First-principles data

At the r2SCAN+D4 level, H$_{2}$InIBr$_{4}$ [P1, no. 1] shows an excess enthalpy over a mechanical mixture of P1 H$_{2}$InI$_{5}$ and P1 H$_{2}$InBr$_{5}$ of 11.66 meV per atom.